DFT results

We ran DFT-r2SCAN on SrThV2O8 (space group I-4m2) and found that its bulk over shear modulus is 3.09, its longitudinal sound speed is 5.76 km/s, its transverse sound speed is 2.74 km/s, its mean sound speed is 3.08 km/s, its Debye temperature is 374 K and its minimum lattice thermal conductivity is 1.0 W/(m K). When Zr$_4$RuCu (space group Cmmm, #65) is calculated with DFT-r2SCAN (remark: metallic, and in good metals electrons carry most of the heat), the bulk over shear modulus is 2.37, the longitudinal sound speed is 5.18 km/s, the transverse sound speed is 2.69 km/s, the mean sound speed is 3.01 km/s, the Debye temperature is 335 K and the minimum lattice thermal conductivity is 0.82 W/(m K). We ran r2SCAN+rVV10 on Ba2LaMnSe5 (space group Cmc21) and found that its bulk over shear modulus is 2.37, its longitudinal sound speed is 3.43 km/s, its transverse sound speed is 1.78 km/s, its mean sound speed is 1.99 km/s, its Debye temperature is 191 K and its minimum lattice thermal conductivity is 0.40 W/(m K). We ran DFT-r2SCAN on La$_3$CuAg$_3$ (space group Imm2, #44) (remark: metallic, and in good metals electrons carry most of the heat) and found that its bulk over shear modulus is 4.19, its longitudinal sound speed is 3.09 km/s, its transverse sound speed is 1.31 km/s, its mean sound speed is 1.49 km/s, its Debye temperature is 149 K and its minimum lattice thermal conductivity is 0.36 W/(m K).